DFT results

At the transition-state theory on rev-vdW-DF2//r2SCAN+rVV10 (no better than guessing on published processes) level, the initial uptake of B2H6 with no inhibitor on bare Si(100), with buckled dimers (p(2×2)) versus amorphous Si3N4 with 4.3 NH2 and 4.3 NH per nm² (gas-phase precursor at a pressure of 10 Pa) (remark: this method missed its lab check on sticking probabilities; first steps on ideal surfaces, not a film's selectivity; one patch of a glass that a learned potential made; the limits are for a further step that takes 1 s or no time; the slab has a lower form; this approach missed its lab check on selectivity; uptake on bare Si may be too low) shows a lower limit of log10 of the uptake rate on bare Si over that on Si3N4 (400 °C) of -2.9, a lower limit of log10 of the uptake rate on bare Si over that on Si3N4 (500 °C) of -4.2, a lower limit of log10 of the uptake rate on bare Si over that on Si3N4 (600 °C) of -5.2, a upper limit of log10 of the uptake rate on bare Si over that on Si3N4 (400 °C) of 8.7, a upper limit of log10 of the uptake rate on bare Si over that on Si3N4 (500 °C) of 9.3 and a upper limit of log10 of the uptake rate on bare Si over that on Si3N4 (600 °C) of 9.7.